Q: What does MVS give for rhombohedral KNa2Au3SbP [No. 160] ((0001) biaxial strain, ε = -1.6%)?
A: The calculated band gap is 0.46 eV.

Q: What does PET-OMat-S (machine-learned potential) give for monoclinic ordered Sc0.8Ga0.2N [No. 12]?
A: The shear modulus (Hill average) is 123.6 GPa, the Young's modulus (Hill average) is 305.2 GPa, the Poisson's ratio (Hill average) is 0.235, the longitudinal speed of sound in a polycrystal is 8.690 km/s, the transverse speed of sound in a polycrystal is 5.115 km/s and the elastic Debye temperature is 753.5 K.

Q: What does MACE-MPA-0 (machine-learned potential) give for InRhTe2 [R-3m]?
A: The lowest optical phonon at the zone centre (negative if imaginary) is 10.59 cm⁻¹.

Q: What does DFT (PBEsol) give for trigonal ordered Ba0.5Ca0.5AgAs [No. 164] ((11-20) biaxial strain, ε = +1%)?
A: The lowest optical phonon at the zone centre (negative if imaginary) is 32.01 cm⁻¹.

Q: What does Stillinger-Weber (force field) give for monoclinic ordered CdS0.75Te0.25 [No. 8] (under uniaxial strain of -1% in the [100] direction)?
A: The volume is 26.8 Å³ per atom.

Task: estimate the hybrid DFT (HSE06) result for Fe5Al3 [Im-3m].
Answer: lowest optical phonon at the zone centre (negative if imaginary) -45.18 cm⁻¹

Task: estimate the r²SCAN+D3(BJ)-ATM result for pyrochlore lutetium hafnate.
Answer: volume 12.6 Å³ per atom

Task: estimate the DFT-LDA result for tetragonal Ga3Al4P7 [No. 119] (remark: doubtful: it includes the strain energy of another functional's geometry).
Answer: formation energy -0.52 eV per atom